Simulation summary

the reactant complex of the gas-phase ligand exchange TaH3F2 + BH3 → TaH4F + BH2F, singlet | ωB97X-D3(BJ) | distance between the Ta and F atoms whose bond is broken in the reaction: 1.87 angstrom | Mayer bond order of the reaction's scissile Ta–F bond: 1.04 | distance between the B and H atoms whose bond is broken in the reaction: 1.26 angstrom | Mayer bond order of the reaction's scissile B–H bond: 0.64 | d(Ta–H) for the bond formed by the reaction: 2.03 angstrom | Ta–H Mayer BO (bond made in the reaction): 0.32
product complex for the gas-phase ligand-exchange reaction TaH3F2 + SiH4 → TaH4F + SiH3F, singlet state | ωB97X-D3(BJ) | distance between the Ta and F atoms whose bond is broken in the reaction: 3.85 angstrom | Mayer bond order of the reaction's scissile Ta–F bond: 0.02 | distance between the Si and H atoms whose bond is broken in the reaction: 1.78 angstrom | Mayer bond order of the reaction's scissile Si–H bond: 0.36 | d(Ta–H) for the bond formed by the reaction: 1.82 angstrom | Ta–H Mayer BO (bond made in the reaction): 0.58
gas-phase formation of TaF2I3 and HI from TaFI4 and HF by protonolysis | ωB97X-D3(BJ) | length of the newly formed Ta–F bond in the first product: 1.87 angstrom | MBO(Ta–F) for the new bond in the first product: 1.07 | q_Ta (Hirshfeld, product 1): 0.54 e | interatomic distance R(H-I) of the newly created bond in the second product: 1.61 angstrom | Mayer bond index for the H-I bond formed in the second product: 0.99